According to r²SCAN+rVV10, Ca₃SiO₄I₂ in P-1 has a bulk modulus of 37 GPa.